Relaxed structures from a DFT study of the reaction PH3(g) + Cl* → PH2* + HCl(g) (exchange with a surface group; the molecule's H atom bonds to the surface group's Cl atom, and the rest of the molecule stays on the surface) at a surface Ga atom on otherwise clean GaSb(110)

They can include metastable forms and reference structures, such as a clean host or a free molecule. Learned potentials proposed many of the starting structures, and made any amorphous part.

A slab (ClGa30H16PSb30), relaxed in r2SCAN+rVV10 with the first 24 atoms held:
78
Lattice="12.9505 0 0 0 12.2098 0 0 0 25" pbc="T T F"
H 2.158 3.586 6
H 6.475 3.586 6
H 10.792 3.586 6
H 2.158 9.691 6
H 6.475 9.691 6
H 10.792 9.691 6
H 0 0.906 6.122
H 4.317 0.906 6.122
H 8.634 0.906 6.122
H 0 7.011 6.122
H 4.317 7.011 6.122
H 8.634 7.011 6.122
Ga 0 0 7.404
Ga 4.317 0 7.404
Ga 8.634 0 7.404
Sb 2.158 4.579 7.404
Sb 6.475 4.579 7.404
Sb 10.792 4.579 7.404
Ga 0 6.105 7.404
Ga 4.317 6.105 7.404
Ga 8.634 6.105 7.404
Sb 2.158 10.684 7.404
Sb 6.475 10.684 7.404
Sb 10.792 10.684 7.404
Ga 2.16 2.961 9.498
Ga 6.475 2.975 9.522
Ga 10.792 2.974 9.522
Ga 2.16 9.078 9.521
Ga 6.474 9.074 9.516
Ga 10.789 9.073 9.514
Sb 4.321 1.441 9.579
Sb 12.949 1.443 9.577
Sb 8.633 1.451 9.572
Sb 4.316 7.549 9.58
Sb 8.631 7.55 9.577
Sb 0.001 7.551 9.577
Sb 2.165 4.488 11.66
Sb 6.474 4.482 11.711
Sb 10.785 4.489 11.709
Ga 4.327 6.022 11.719
Ga 8.626 6.021 11.717
Ga 12.946 6.009 11.704
Sb 2.16 10.575 11.719
Sb 6.488 10.576 11.706
Sb 10.778 10.58 11.7
Ga 4.328 12.099 11.703
Ga 8.631 12.128 11.703
Ga 12.942 12.1 11.7
Sb 4.352 1.444 13.849
Sb 8.623 1.483 13.842
Sb 12.912 1.467 13.833
Ga 2.163 2.905 13.781
Sb 0.003 7.572 13.83
Ga 10.771 3.036 13.94
Sb 4.333 7.534 13.872
Sb 8.628 7.553 13.881
Ga 2.186 9.09 13.944
Ga 6.464 9.102 13.931
Ga 10.789 9.102 13.919
Ga 6.477 3.047 13.958
Ga 4.335 11.656 15.539
Ga 8.605 11.689 15.513
Ga 12.948 11.682 15.507
Ga 8.617 5.559 15.591
Sb 2.199 4.566 15.827
Ga 12.805 5.835 15.783
Ga 4.51 5.954 15.982
Sb 6.483 4.245 16.328
Sb 10.778 4.257 16.31
Sb 2.148 10.403 16.278
Sb 6.485 10.361 16.298
Sb 10.781 10.409 16.254
H 2.105 3.527 17.177
P 0.255 7.106 17.848
Cl 4.233 7.224 17.791
H 1.535 7.669 18.024
H 12.357 8.173 18.209
H 0.153 6.293 18.995

A slab (ClGa30H16PSb30), relaxed in r2SCAN+rVV10 with the first 24 atoms held:
78
Lattice="12.9505 0 0 0 12.2098 0 0 0 25" pbc="T T F"
H 2.158 3.586 6
H 6.475 3.586 6
H 10.792 3.586 6
H 2.158 9.691 6
H 6.475 9.691 6
H 10.792 9.691 6
H 0 0.906 6.122
H 4.317 0.906 6.122
H 8.634 0.906 6.122
H 0 7.011 6.122
H 4.317 7.011 6.122
H 8.634 7.011 6.122
Ga 0 0 7.404
Ga 4.317 0 7.404
Ga 8.634 0 7.404
Sb 2.158 4.579 7.404
Sb 6.475 4.579 7.404
Sb 10.792 4.579 7.404
Ga 0 6.105 7.404
Ga 4.317 6.105 7.404
Ga 8.634 6.105 7.404
Sb 2.158 10.684 7.404
Sb 6.475 10.684 7.404
Sb 10.792 10.684 7.404
Ga 2.16 2.961 9.498
Ga 6.475 2.975 9.522
Ga 10.792 2.974 9.522
Ga 2.16 9.077 9.521
Ga 6.474 9.074 9.515
Ga 10.789 9.073 9.514
Sb 4.32 1.442 9.578
Sb 12.948 1.443 9.577
Sb 8.633 1.451 9.571
Sb 4.316 7.549 9.58
Sb 8.631 7.55 9.577
Sb 0.001 7.551 9.577
Sb 2.165 4.488 11.66
Sb 6.475 4.482 11.711
Sb 10.785 4.489 11.708
Ga 4.327 6.022 11.72
Ga 8.628 6.021 11.716
Ga 12.947 6.01 11.705
Sb 2.161 10.575 11.72
Sb 6.488 10.575 11.706
Sb 10.778 10.58 11.7
Ga 4.329 12.099 11.702
Ga 8.63 12.128 11.702
Ga 12.943 12.099 11.7
Sb 4.353 1.445 13.847
Sb 8.622 1.481 13.843
Sb 12.912 1.466 13.831
Ga 2.162 2.903 13.779
Sb 0.001 7.573 13.831
Ga 10.769 3.034 13.939
Sb 4.332 7.534 13.873
Sb 8.628 7.552 13.881
Ga 2.185 9.09 13.946
Ga 6.463 9.101 13.931
Ga 10.787 9.103 13.92
Ga 6.478 3.049 13.959
Ga -0.001 11.683 15.507
Ga 4.337 11.659 15.537
Ga 8.608 11.687 15.515
Ga 8.618 5.559 15.591
Sb 2.199 4.562 15.824
Ga 12.808 5.83 15.779
Ga 4.511 5.954 15.984
Sb 6.485 4.245 16.33
Sb 10.778 4.254 16.307
Sb 2.15 10.407 16.278
Sb 6.485 10.362 16.297
Sb 10.784 10.407 16.256
H 2.095 3.523 17.174
Cl 4.216 7.219 17.793
P 0.231 7.094 17.85
H 1.471 7.744 18.014
H 12.268 8.1 18.228
H 0.196 6.268 18.992

A slab (ClGa30H16PSb30), relaxed in r2SCAN+rVV10 with the first 24 atoms held:
78
Lattice="12.9505 0 0 0 12.2098 0 0 0 25" pbc="T T F"
H 2.158 3.586 6
H 6.475 3.586 6
H 10.792 3.586 6
H 2.158 9.691 6
H 6.475 9.691 6
H 10.792 9.691 6
H 0 0.906 6.122
H 4.317 0.906 6.122
H 8.634 0.906 6.122
H 0 7.011 6.122
H 4.317 7.011 6.122
H 8.634 7.011 6.122
Ga 0 0 7.404
Ga 4.317 0 7.404
Ga 8.634 0 7.404
Sb 2.158 4.579 7.404
Sb 6.475 4.579 7.404
Sb 10.792 4.579 7.404
Ga 0 6.105 7.404
Ga 4.317 6.105 7.404
Ga 8.634 6.105 7.404
Sb 2.158 10.684 7.404
Sb 6.475 10.684 7.404
Sb 10.792 10.684 7.404
Ga 2.158 2.961 9.5
Ga 6.471 2.974 9.519
Ga 10.794 2.972 9.522
Ga 2.163 9.078 9.521
Ga 6.479 9.077 9.517
Ga 10.785 9.076 9.515
Sb -0.001 1.439 9.581
Sb 4.317 1.439 9.58
Sb 8.632 1.453 9.569
Sb 8.633 7.546 9.58
Sb 0.001 7.559 9.57
Sb 4.319 7.552 9.579
Sb 2.167 4.493 11.662
Sb 6.473 4.481 11.701
Sb 10.79 4.489 11.709
Ga 4.33 6.023 11.716
Ga 8.627 6.016 11.717
Ga 12.947 6.012 11.694
Sb 2.157 10.561 11.728
Sb 6.487 10.583 11.706
Sb 10.778 10.583 11.702
Ga 4.316 12.095 11.704
Ga 8.635 12.134 11.702
Ga 12.948 12.1 11.711
Sb 4.353 1.443 13.846
Sb 8.63 1.503 13.832
Sb 12.933 1.466 13.849
Ga 2.175 2.927 13.798
Sb 12.932 7.596 13.827
Ga 6.47 3.046 13.941
Ga 10.794 3.036 13.943
Sb 4.343 7.523 13.877
Sb 8.614 7.523 13.875
Ga 6.476 9.098 13.921
Ga 10.742 9.103 13.919
Ga 2.2 9.08 13.963
Ga 12.749 5.657 15.55
Ga 0.029 11.667 15.518
Ga 4.313 11.655 15.537
Ga 8.636 11.71 15.497
Ga 8.586 5.73 15.814
Sb 2.198 4.606 15.867
Ga 4.566 5.95 15.994
Sb 6.487 4.192 16.3
Sb 10.735 4.247 16.331
Sb 2.161 10.364 16.31
Sb 6.502 10.401 16.263
Sb 10.791 10.413 16.251
H 2.028 3.52 17.17
Cl 4.434 7.254 17.789
P 8.41 7.069 17.874
H 7.164 7.674 18.135
H 9.306 8.12 18.166
H 8.562 6.269 19.024

A slab (Ga30H15PSb30), relaxed in r2SCAN+rVV10 with the first 24 atoms held:
76
Lattice="12.9505 0 0 0 12.2098 0 0 0 25" pbc="T T F"
H 2.158 3.586 6
H 6.475 3.586 6
H 10.792 3.586 6
H 2.158 9.691 6
H 6.475 9.691 6
H 10.792 9.691 6
H 0 0.906 6.122
H 4.317 0.906 6.122
H 8.634 0.906 6.122
H 0 7.011 6.122
H 4.317 7.011 6.122
H 8.634 7.011 6.122
Ga 0 0 7.404
Ga 4.317 0 7.404
Ga 8.634 0 7.404
Sb 2.158 4.579 7.404
Sb 6.475 4.579 7.404
Sb 10.792 4.579 7.404
Ga 0 6.105 7.404
Ga 4.317 6.105 7.404
Ga 8.634 6.105 7.404
Sb 2.158 10.684 7.404
Sb 6.475 10.684 7.404
Sb 10.792 10.684 7.404
Ga 2.158 2.962 9.5
Ga 6.475 2.969 9.519
Ga 10.795 2.973 9.517
Ga 2.151 9.08 9.522
Ga 6.477 9.076 9.516
Ga 10.795 9.076 9.516
Sb -0.001 1.441 9.58
Sb 4.317 1.44 9.58
Sb 8.637 1.45 9.571
Sb -0.001 7.547 9.585
Sb 4.314 7.558 9.57
Sb 8.635 7.552 9.576
Sb 2.151 4.493 11.662
Sb 6.484 4.486 11.705
Sb 10.794 4.478 11.702
Ga 4.323 6.009 11.692
Ga 8.644 6.019 11.711
Ga 12.938 6.023 11.73
Sb 2.153 10.567 11.727
Sb 6.485 10.586 11.7
Sb 10.784 10.578 11.705
Ga 4.314 12.103 11.711
Ga 8.635 12.125 11.699
Ga 12.946 12.105 11.71
Sb 4.328 1.468 13.85
Sb 8.645 1.47 13.843
Ga 2.139 2.941 13.806
Sb 4.325 7.602 13.816
Sb 12.914 1.453 13.857
Ga 6.484 3.008 13.922
Ga 10.782 3.046 13.947
Sb 12.93 7.5 13.904
Sb 8.651 7.551 13.874
Ga 6.505 9.113 13.92
Ga 10.82 9.096 13.923
Ga 2.103 9.083 13.957
Ga 4.506 5.653 15.521
Ga 0.011 11.655 15.538
Ga 4.318 11.665 15.513
Ga 8.642 11.673 15.516
Ga 8.674 5.552 15.574
Sb 2.099 4.626 15.868
Ga 12.722 6.04 16.116
Sb 6.519 4.237 16.315
Sb 10.799 4.233 16.308
Sb 2.176 10.378 16.298
Sb 6.482 10.384 16.27
Sb 10.792 10.376 16.274
H 2.302 3.542 17.169
P 0.065 7.338 18.054
H 11.62 7.39 18.322
H 0.244 6.179 18.864
